Calculations on monoclinic PuY₂Rb₃Se₆ in C2/m with r2SCAN+rVV10 yield an electrons per atom (filled shells, Se 4p) of 4.8 and a band centre from the valence band top (filled shells, Se 4p) of -2.33 eV.
Calculations on tetragonal PdScY₂ in P4/mmm with DFT (r2SCAN) yield a states at the Fermi level of 0.77 per eV per atom.